Calculations on IrInSn (F4̄3m, #216) with r²SCAN yield an elastic stiffness constant C11 of 174 GPa, an elastic stiffness constant C12 of 103 GPa and an elastic stiffness constant C44 of 39.0 GPa.
With r²SCAN, we obtain for KGd(CO3)2 (C2/c) an elastic stiffness constant C11 of 90.2 GPa, an elastic stiffness constant C12 of 86.3 GPa, an elastic stiffness constant C13 of 28.5 GPa, an elastic stiffness constant C22 of 135 GPa, an elastic stiffness constant C23 of 8.3 GPa and an elastic stiffness constant C33 of 77.5 GPa.
Calculations on HfTiO₄ (I4₁md, #109) with r²SCAN yield an elastic stiffness constant C11 of 453 GPa, an elastic stiffness constant C12 of 27.2 GPa, an elastic stiffness constant C13 of 155 GPa, an elastic stiffness constant C33 of 505 GPa, an elastic stiffness constant C44 of 113 GPa and an elastic stiffness constant C66 of 39.9 GPa.
With r²SCAN, we obtain for Ag₂Hg₇P₈Br₆ (C2/m, #12) an elastic stiffness constant C46 of 0.8 GPa.
Calculations on BaAu₂SiSe₃S (P1, #1) with r²SCAN+rVV10 yield an elastic stiffness constant C11 of 85.2 GPa, an elastic stiffness constant C12 of 28.6 GPa, an elastic stiffness constant C13 of 28.3 GPa, an elastic stiffness constant C22 of 39.7 GPa, an elastic stiffness constant C23 of 29.1 GPa and an elastic stiffness constant C33 of 39.5 GPa.
Calculations on Sr2CaGa2Ge2 (Immm) with r²SCAN yield an elastic stiffness constant C44 of 19.7 GPa, an elastic stiffness constant C55 of 32.3 GPa and an elastic stiffness constant C66 of 37.2 GPa.
With r²SCAN, we obtain for CuMo₃S₄ (P1̄, #2) an elastic stiffness constant C24 of 19.1 GPa, an elastic stiffness constant C25 of 14.7 GPa, an elastic stiffness constant C26 of 1.8 GPa, an elastic stiffness constant C34 of 10.9 GPa, an elastic stiffness constant C35 of 10.0 GPa and an elastic stiffness constant C36 of 2.7 GPa.
With r²SCAN, we obtain for LaAg₃Al₂ (Cmmm, #65) an elastic stiffness constant C44 of 43.0 GPa, an elastic stiffness constant C55 of 44.9 GPa and an elastic stiffness constant C66 of 41.3 GPa.
Calculations on Pt₂AgZn₆ (C2/m, #12) with r²SCAN yield an elastic stiffness constant C44 of 65.7 GPa, an elastic stiffness constant C55 of 33.2 GPa, an elastic stiffness constant C66 of 66.9 GPa, an elastic stiffness constant C15 of 14.2 GPa, an elastic stiffness constant C25 of -3.8 GPa and an elastic stiffness constant C35 of -15.7 GPa.
Calculations on Ag₂Cr₂SnS₆ (C2/m, #12) with r²SCAN yield an elastic stiffness constant C11 of 108 GPa, an elastic stiffness constant C12 of 29.5 GPa, an elastic stiffness constant C13 of 29.8 GPa, an elastic stiffness constant C22 of 104 GPa, an elastic stiffness constant C23 of 27.5 GPa and an elastic stiffness constant C33 of 154 GPa.
Calculations on FePdAs (P2₁/m, #11) with r²SCAN yield an elastic stiffness constant C44 of 35.6 GPa, an elastic stiffness constant C55 of 32.5 GPa, an elastic stiffness constant C66 of 38.4 GPa, an elastic stiffness constant C15 of 8.4 GPa, an elastic stiffness constant C25 of -12.0 GPa and an elastic stiffness constant C35 of -16.7 GPa.
Calculations on Tb₃Ru₂Ge₃ (Cmcm, #63) with r²SCAN yield an elastic stiffness constant C44 of 52.6 GPa, an elastic stiffness constant C55 of 60.0 GPa and an elastic stiffness constant C66 of 70.9 GPa.